{"formula": "amorphous phase of In-Ga-Zn-O with 5:1:6 cation stoichiometry", "case": "H atom (neighbours Zn at 1.64 Å (which has 4 O), In at 1.85 Å (5 O), Zn at 2.09 Å (3 O); nearest O at 2.66 and 2.68 Å; H at 2.23 Å) at an O vacancy holding two H (charge 0; as two H on metals; the missing O was bonded to 1 In and 3 Zn; nearest metals Zn at 1.9 Å, Zn at 1.9 Å, In at 2.1 Å, Zn at 2.2 Å and In at 3.6 Å)", "xc": "HSE06 on r2SCAN geometries", "remark": "such values missed their lab check, which had only other elements; a learned potential made the glass", "NQCC C_Q for ²H [MHz]": 0.074, "ηQ": 0.48}
{"formula": "gas-phase reaction Al(NEtMe)3 → AlH(NEtMe)2 + MeN=CHMe", "xc": "PBE0-D3(BJ)", "remark": "not checked against measurements; the saddle lies below the separated products", "enthalpy of activation at 298 K (one step) [kJ mol⁻¹]": 146.5, "ΔS^‡ for one step at 298 K, 1 bar [J/(mol K)]": -8}